Computed values

Within rev-vdW-DF2//r²SCAN+rVV10, the reaction O-Hf(OiPr)3* + H2O → O-Hf(OH)(OiPr)2* + iPrOH (co-reactant's ligand exchange; following O-H* + Hf(OiPr)4 → O-Hf(OiPr)3* + iPrOH; the grafted Hf is bonded to one O and one OH of the surface) on hydroxylated α-cristobalite SiO2(101) with 4.9 single silanols per nm² (1.63 nm² surface cell) (remark: r2SCAN+rVV10 missed its lab check on barriers; the reference surface relaxed to a lower form) is found to have a ΔE‡ (from the adsorbed state) of 0.41 eV, a saddle-point energy relative to the separated reactants of -0.36 eV, a reverse barrier from the adsorbed products of 0.24 eV and a ΔE‡_overall, largest rise from any state to a subsequent one, desorption step included of 0.93 eV.